Computed values

Cu-for-Si substitution at the (114)[1-10] symmetric tilt grain boundary in WSi2 with the C11b structure, substitutional at a Si site 0.7 Å from the GB plane, one solute per 0.82 nm²; DFT-r2SCAN (remark: not checked against measurements); segregation energy from a substitutional site in bulk WSi2 (negative if bound) -0.87 eV